{"compound": "2×2 Ga adatom structure of clean GaN(0001)", "system": "reaction GaCl(g) → GaCl* (adsorption of a growth species), 1.05 nm² cell", "method": "rev-vdW-DF2//r2SCAN+rVV10", "remark": "not checked against measurements", "adsorption energy E_ads (negative if bound) [eV]": -1.54}